DFT results

Q: What does LAK on r²SCAN geometries give for a Ga atom (bonded to 5 O; 3.48 Å from the defect) at an O vacancy (charge 0; the missing O was bonded to 1 In and 2 Ga; nearest metals Ga at 1.6 Å, Ga at 2.1 Å, In at 2.2 Å, Ga at 3.0 Å and Ga at 3.3 Å) in amorphous In-Ga oxide (In:Ga = 1:5) (remark: such values missed their lab check; a learned potential made the glass; the sign means little, as η is near 1)?
A: The ⁷¹Ga quadrupolar coupling constant C_Q is 10.6 MHz.